{"formula": "HgIn4Ge4Si5As6", "sg": "Cc", "xc": "r2SCAN", "shallow-donor binding energy in the hydrogenic effective-mass approximation [meV]": 2.1, "effective donor Bohr radius aD [Å]": 195.3}
{"formula": "rock-salt cadmium(II) sulfide", "sg": "#225", "xc": "r2SCAN", "shallow-donor binding energy in the hydrogenic effective-mass approximation [meV]": 4.5, "effective donor Bohr radius aD [Å]": 55.4, "total (electronic + ionic) dielectric constant ε0 for screening of a point charge": 29.0}
{"formula": "CsRb3InHf2ZrSbO12", "sg": "#156", "xc": "PBEsol", "shallow-donor binding energy in the hydrogenic effective-mass approximation [meV]": 37.7, "effective donor Bohr radius aD [Å]": 11.6, "total (electronic + ionic) dielectric constant ε0 for screening of a point charge": 15.9}
{"formula": "Mg2TaN3", "sg": "#14", "xc": "r2SCAN", "shallow-donor binding energy in the hydrogenic effective-mass approximation [meV]": 5.0, "effective donor Bohr radius aD [Å]": 35.0, "total (electronic + ionic) dielectric constant ε0 for screening of a point charge": 40.8}
{"formula": "B2Po2O7", "sg": "#12", "xc": "PBEsol", "shallow-donor binding energy in the hydrogenic effective-mass approximation [meV]": 32.6, "effective donor Bohr radius aD [Å]": 9.2, "hydrogenic acceptor binding energy [meV]": 26.6, "effective acceptor Bohr radius aA [Å]": 11.6, "total (electronic + ionic) dielectric constant ε0 for screening of a point charge": 23.3}
{"formula": "CaSiAs2", "sg": "#122", "xc": "r2SCAN", "shallow-donor binding energy in the hydrogenic effective-mass approximation [meV]": 16.4, "effective donor Bohr radius aD [Å]": 20.2, "total (electronic + ionic) dielectric constant ε0 for screening of a point charge": 22.0}
{"formula": "ordered CaSn0.5Ge0.5S2", "sg": "#144", "xc": "r2SCAN", "shallow-donor binding energy in the hydrogenic effective-mass approximation [meV]": 7.4, "effective donor Bohr radius aD [Å]": 35.7, "total (electronic + ionic) dielectric constant ε0 for screening of a point charge": 27.2}
{"formula": "HgInGaSnP4", "sg": "#82", "xc": "r²SCAN+rVV10", "shallow-donor binding energy in the hydrogenic effective-mass approximation [meV]": 4.0, "effective donor Bohr radius aD [Å]": 122.0, "total (electronic + ionic) dielectric constant ε0 for screening of a point charge": 14.7}
{"formula": "ordered Ga0.5Al0.5Sb", "sg": "#160", "xc": "r²SCAN+rVV10", "shallow-donor binding energy in the hydrogenic effective-mass approximation [meV]": 4.8, "effective donor Bohr radius aD [Å]": 109.7, "total (electronic + ionic) dielectric constant ε0 for screening of a point charge": 13.7}
{"formula": "LiCa3YMg3SeS7", "sg": "#160", "xc": "r2SCAN", "shallow-donor binding energy in the hydrogenic effective-mass approximation [meV]": 44.4, "effective donor Bohr radius aD [Å]": 11.0, "total (electronic + ionic) dielectric constant ε0 for screening of a point charge": 14.7}
{"formula": "Ca3SiO5", "sg": "P4/ncc", "xc": "r2SCAN", "shallow-donor binding energy in the hydrogenic effective-mass approximation [meV]": 66.02, "effective donor Bohr radius aD [Å]": 8.5, "total (electronic + ionic) dielectric constant ε0 for screening of a point charge": 13.1}
{"formula": "SrGe6N8", "sg": "#44", "xc": "r2SCAN", "shallow-donor binding energy in the hydrogenic effective-mass approximation [meV]": 70.17, "effective donor Bohr radius aD [Å]": 6.3, "total (electronic + ionic) dielectric constant ε0 for screening of a point charge": 17.5}
{"formula": "In2WO6", "sg": "#136", "xc": "LDA", "shallow-donor binding energy in the hydrogenic effective-mass approximation [meV]": 15.5, "effective donor Bohr radius aD [Å]": 17.5, "hydrogenic acceptor binding energy [meV]": 64.9, "effective acceptor Bohr radius aA [Å]": 4.3, "total (electronic + ionic) dielectric constant ε0 for screening of a point charge": 26.2}
{"formula": "copper magnesium tin sulfide", "sg": "#121", "xc": "r²SCAN+rVV10", "shallow-donor binding energy in the hydrogenic effective-mass approximation [meV]": 24.3, "effective donor Bohr radius aD [Å]": 30.0, "total (electronic + ionic) dielectric constant ε0 for screening of a point charge": 9.9}
{"formula": "SrSiN2", "sg": "C2/c", "xc": "r2SCAN", "shallow-donor binding energy in the hydrogenic effective-mass approximation [meV]": 64.45, "effective donor Bohr radius aD [Å]": 8.6, "total (electronic + ionic) dielectric constant ε0 for screening of a point charge": 13.1}